{"formula": "HgCd₂SSe₂", "sg": "P3m1, trigonal", "xc": "LDA", "ΔHf [eV/atom]": -0.47}
{"formula": "WHfMoO₆", "sg": "P1, triclinic", "xc": "LDA", "remark": "not the ground state; doubtful: it includes the strain energy of another functional's geometry", "ΔHf [eV/atom]": -2.26}